DFT results

* CdCu2SSe3Sn in Cm: Boltzmann equation in r2SCAN proportion of κ_L due to wave-like phonon tunnelling at room temperature (Boltzmann equation, r2SCAN) 1.99 %, mean fractional phonon linewidth ⟨Γ/ω⟩ at room temperature from r²SCAN 4.0 %
* ilmenite-type zinc metagermanate: Boltzmann equation in r2SCAN proportion of κ_L due to wave-like phonon tunnelling at room temperature (Boltzmann equation, r2SCAN) 3.87 %, maximum-to-minimum directional phonon thermal conductivity ratio at room temperature from the r²SCAN functional 1.49, lowest directional κ_L at room temperature (r2SCAN) 7.15 W/mK, mean fractional phonon linewidth ⟨Γ/ω⟩ at room temperature from r²SCAN 1.8 %, isotropic average of the lattice thermal conductivity tensor at room temperature (Boltzmann transport, r2SCAN meta-GGA) 9.49 W/mK